GFN1-xTB (tight binding) predicts that ordered In0.25Ga0.75N in P-4m2 has a volume of 13.9 Å³/atom.

SevenNet-l3i5 (machine-learned potential) gives Nb2S5 in I4/mmm (remark: doubtful: it relaxed to a cell whose proportions differ from the given one's by over 8%) a lowest optical phonon at the zone centre (negative if imaginary) of -93.71 cm⁻¹.